Simulation summary

ScZrInGa in P4mm by r2SCAN -> L* value 76, a* 0.00, yellowness (b*) 1, C* value in CIELAB color space 1
C10H8ClCuN2S in P-1 by r²SCAN+rVV10 shifted to the HSE06 gap -> long-wavelength limit of the optical refractive index n_∞ 1.98, high-frequency dielectric constant ε_∞ 3.92, real refractive index (589 nm) 2.16, Δn (long-wavelength limit) 0.314, birefringence value (Δn) at λ = 589 nm 0.482, direct absorption onset at α = 1 μm⁻¹ 2.46 eV
Ac2CrO6 in C2/c by r2SCAN -> calculated bandgap 2.0 eV
Na2AgAsS4 in I-4 by r²SCAN+rVV10 -> minimum As–S interatomic distance 2.18 Å, minimum Ag–S interatomic distance 2.56 Å, minimum Na–S interatomic distance 2.76 Å
Na4CrO4 in P-1 by r²SCAN+U shifted to the HSE06 gap -> direct absorption onset at α = 1 μm⁻¹ 3.49 eV, calculated absorption edge offset above E_g 0.32 eV, direct absorption onset at α = 10 μm⁻¹ 3.90 eV, α at 589 nm (direct transitions only) 0.00 per μm, theoretical maximum power conversion efficiency of a 0.5 μm thick solar cell from direct absorption 1.2 %
CaZrCu4Al2 in P-6m2 by r2SCAN -> absorption cross section per unit volume of a small sphere in water from 400 to 700 nm 15 μm²/μm³, absorption cross section per unit volume of a small sphere in water from 700 to 1350 nm 7.8 μm²/μm³
WO3 in Pm by r2SCAN -> ρ 6.09 g/cm^3 [experiment: WO3 (P21/c): density 7.29 g/cm³ (298 K)]
NaIr2Ga2 in P4/mbm by r2SCAN -> free-carrier plasma frequency 4.09 eV, Fermi velocity v_F (rms) 6.83 ×10⁵ m/s, ρλ 20.8 ×10⁻¹⁶ Ω m², minimum unscreened plasma frequency 3.95 eV, largest intraband plasma frequency 4.36 eV, best-axis ρλ 16.8 ×10⁻¹⁶ Ω m²
NbMoB in Cmcm by r2SCAN -> average Bader charge of Nb 1.17 e, average Bader charge of Mo -0.13 e, average Bader charge of B -1.04 e
V6Ga2P in P-62m by r2SCAN -> density of states at the Fermi level 0.57 per eV per atom
YRuGe2 in Immm by r2SCAN -> worst-axis ρ_0λ 35.5 ×10⁻¹⁶ Ω m²
TiCo4In in F-43m by r2SCAN -> smallest cobalt–cobalt separation d_min 2.39 Å, minimum Ti–Co interatomic distance 2.82 Å, minimum Co–In interatomic distance 2.83 Å
Gd2Cu2Cd in P4/mbm by r2SCAN -> Cd 4d electron count per atom (filled states) 9.9, barycentre of the filled part of the Cd 4d band referenced to the Fermi energy -8.79 eV
TiV4W3 in P4/mmm by r2SCAN -> ε_2^inter(3 eV) 20, ε_2^inter(5 eV) 19
YMnRu in Imma by r2SCAN -> Y 4d partial density of states at the Fermi level per eV per Y atom 0.57, Mn 3d partial density of states at the Fermi level per eV per Mn atom 0.41, Ru 4d partial density of states at the Fermi level per eV per Ru atom 0.82
Na2Zn2O3 in P43212 by r2SCAN -> Zn 3d electron count per atom (filled states) 9.9, normalized first moment of the occupied Zn 3d projected density of states about the VBM -4.73 eV, O 2p electron count per atom (filled states) 5.4, normalized first moment of the occupied O 2p projected density of states about the VBM -2.17 eV